Computed values

We ran LAK ΔSCF on r2SCAN geometries on a Hf atom (bonded to 5 O at 2.03 to 2.12 Å and 2 Pt at 2.95 to 3.15 Å; 4.2 Å from the defect's centre; 2.7 Å into the amorphous HfO2 from the electrode's outer plane) at H on O's site (1.9 Å into the amorphous HfO2 from the electrode's outer plane) in a stack of amorphous HfO2 between Pt(111) electrodes (remark: atoms' shifts narrowly missed their lab check; one small model of the interface; the stack has a lower, rebuilt form; includes a wider rearrangement of the stack; atoms move off their sites; the oxide's binding energies are probably too high) and found that its Hf 4f chemical shift with respect to HfF4 vapour (solid's binding energy from the Fermi level, vapour's from the vacuum level) is -9.50 eV. We ran PBEsol ΔSCF on r2SCAN geometries on a Hf atom (bonded to 6 O at 1.98 to 2.60 Å; 2.7 Å from the defect's centre; 2.9 Å into the amorphous HfO2 from the electrode's outer plane) at an N vacancy (0.3 Å outside the electrode's outer plane) in a stack of TaN(001)–amorphous HfO2–TaN(001) junction with O added at an areal density of 4.8 nm⁻² (remark: atoms' shifts narrowly missed their lab check; one small model of the interface; the stack has a lower, rebuilt form; includes a wider rearrangement of the stack; atoms move off their sites; a final state screened by an electron from the metal, up to 1 eV under the poorly screened one; the oxide's binding energies are probably too high) and found that its Hf 4f chemical shift with respect to HfF4 vapour (solid's binding energy from the Fermi level, vapour's from the vacuum level) is -8.28 eV. When a Hf atom (bonded to 1 H at 2.01 Å and 5 O at 2.04 to 2.37 Å; bonded to the added H; 2.9 Å into the monoclinic HfO2(001) from the electrode's outer plane) at H on O's site (1.6 Å into the monoclinic HfO2(001) from the electrode's outer plane) in a stack of monoclinic HfO2(001) between Ti3AlC(001) electrodes is calculated with PBEsol ΔSCF on r2SCAN geometries (remark: atoms' shifts narrowly missed their lab check; one small model of the interface; the stack's own moments are left out; a final state screened by an electron from the metal, up to 1 eV under the poorly screened one; the oxide's binding energies are probably too high), the Hf 4f chemical shift with respect to HfF4 vapour (solid's binding energy from the Fermi level, vapour's from the vacuum level) is -8.91 eV.